Mo (space group Im-3m), Ta-H pair (Ta on Mo's site and interstitial H), 108-site supercell, 3.62 Å apart, sharing 1 host neighbour, H beside 4 Mo; DFT (r2SCAN); change in the relaxation volume on pairing 0.0 Å³; largest displacement of a host atom 0.08 Å; Bader charge of Ta 0.61 e; shortest Ta-Mo distance 2.74 Å; displacement of Ta off the lattice site 0.00 Å; Bader charge of H -0.53 e
Ru (space group P6_3/mmc, hexagonal), substitutional-interstitial Ti-H pair (Ti on the Ru site), 96-site supercell, 1.98 Å apart, sharing 4 host neighbours, H beside 5 Ru; DFT (r2SCAN); change in the relaxation volume on pairing -0.2 Å³; largest displacement of a host atom 0.05 Å; Bader charge of Ti 1.43 e; shortest Ti-Ru distance 2.61 Å; displacement of Ti off the lattice site 0.07 Å; Bader charge of H -0.27 e
Cu (space group Fm-3m, cubic), substitutional-interstitial Ni-H pair (Ni on the Cu site), 108-site supercell, 1.55 Å apart, sharing 3 host neighbours, H beside 3 Cu; DFT (r2SCAN); change in the relaxation volume on pairing 1.2 Å³; largest displacement of a host atom 0.08 Å; Bader charge of Ni 0.00 e; shortest Ni-Cu distance 2.46 Å; displacement of Ni off the lattice site 0.09 Å; Bader charge of H -0.27 e
Rh (space group Fm-3m), C-H pair (interstitial C and interstitial H), 108-site supercell, 4.67 Å apart, sharing no host neighbours, C beside 6 Rh, H beside 6 Rh; DFT (r2SCAN); change in the relaxation volume on pairing 0.0 Å³; largest displacement of a host atom 0.10 Å; Bader charge of C -0.55 e; shortest C-Rh distance 2.00 Å; Bader charge of H -0.08 e; shortest H-Rh distance 1.92 Å
Co (space group Fm-3m, cubic), substitutional-interstitial Ru-O pair (Ru on the Co site), 108-site supercell, 2.03 Å apart, sharing 4 host neighbours, O beside 5 Co; DFT (r2SCAN); change in the relaxation volume on pairing 0.0 Å³; largest displacement of a host atom 0.24 Å; Bader charge of Ru -0.11 e; shortest Ru-Co distance 2.46 Å; displacement of Ru off the lattice site 0.16 Å; Bader charge of O -1.14 e
AlRu (space group Pm-3m, cubic), C_i-O_i defect pair, CsCl type structure, 108-site supercell, 3.07 Å apart, sharing no host neighbours, C beside 2 Al and 4 Ru, O beside 2 Al and 2 Ru; DFT (r2SCAN); change in the relaxation volume on pairing 0.4 Å³; largest displacement of a host atom 0.44 Å; Bader charge of C -1.52 e; shortest C-Al distance 1.93 Å; Bader charge of O -1.42 e; shortest O-Al distance 1.82 Å